First-principles data

AgCrF4 [Pmna] was studied in r2SCAN+U shifted to the HSE06 gap, where its long-wavelength refractive index equals 1.65, its high-frequency dielectric constant ε∞ equals 2.71, its refractive index at a wavelength of 589 nm equals 1.67, its birefringence in the long-wavelength limit equals 0.067, its birefringence Δn at 589 nm equals 0.075 and its Abbe's number equals 43.
Zr3CoAu [C2/m] was studied in DFT-r2SCAN, where its ⟨q_Bader⟩(Zr) equals 1.19 e, its ⟨q_Bader⟩(Co) equals -1.89 e and its ⟨q_Bader⟩(Au) equals -1.68 e.
Within DFT-r2SCAN, CaRuRhC2 [I-4m2] is found to have a compression modulus of 126 GPa.
Ca3NpHf2N6 [C2/m] was studied in DFT-r2SCAN, where its calculated electronic band gap equals 0.0 eV.